- Sn3Pb2Si in Cm: LAK density of states within about 0.2 eV of the Fermi level 0.145 states/eV per atom
- antiperovskite InSc$_3$N in Pm$\bar{3}$m, #221, +1% biaxial strain in the (001) plane, other dimensions held: DFT (PBE) density of states within about 0.2 eV of the Fermi level 0.509 states/eV per atom, energy relative to the unstrained cell 2.846 meV/atom, mean in-plane stress, positive in tension 2.482 GPa
- SnCu$_4$As$_4$ in P$\bar{4}$3m, #215: PBE+D3(BJ) density of states within about 0.2 eV of the Fermi level 0.495 states/eV per atom
- Al$_8$YRb in C2/m, #12, +1.5% biaxial strain in the (010) plane: rev-vdW-DF2 density of states within about 0.2 eV of the Fermi level 0.281 states/eV per atom
- TiPdSi2 in Pmc21: DFT (r2SCAN) density of states within about 0.2 eV of the Fermi level 0.386 states/eV per atom
- In in Im-3m: DFT (PBE) density of states within about 0.2 eV of the Fermi level 0.462 states/eV per atom, mean Fermi velocity 15.14 10⁵ m/s
- PbGa$_2$GeI$_2$, 2D form: DFT (PBEsol) density of states within about 0.2 eV of the Fermi level 0.532 states/eV per atom
- NiPt$_2$ZrGe$_4$ in Pm, #6, +2% uniaxial strain along [010], other dimensions held: DFT (r2SCAN) density of states within about 0.2 eV of the Fermi level 0.466 states/eV per atom
- CaIrO3 in Cmcm: DFT (PBE) (remark: doubtful) density of states within about 0.2 eV of the Fermi level 0.493 states/eV per atom
- Pb$_2$TeS in Fmmm, #69: r2SCAN+rVV10 density of states within about 0.2 eV of the Fermi level 0.172 states/eV per atom
- Al$_2$Sc in Fd$\bar{3}$m, #227, on the lattice of DyAl2: RPBE density of states within about 0.2 eV of the Fermi level 0.623 states/eV per atom
- TlSc$_2$P$_3$ in P$\bar{6}$m2, #187: DFT (PBEsol) density of states within about 0.2 eV of the Fermi level 0.290 states/eV per atom
- HfZr2Nb2N5 in Cm: DFT (PBEsol) density of states within about 0.2 eV of the Fermi level 0.315 states/eV per atom
- beta-PtTi: DFT (r2SCAN) density of states within about 0.2 eV of the Fermi level 1.264 states/eV per atom, mean Fermi velocity 4.215 10⁵ m/s
- GeY$_2$O$_4$ in I4/mmm, #139: DFT (PBEsol) density of states within about 0.2 eV of the Fermi level 0.277 states/eV per atom
- SnAgPtSb in Pmn2$_1$, #31: DFT (r2SCAN) density of states within about 0.2 eV of the Fermi level 0.461 states/eV per atom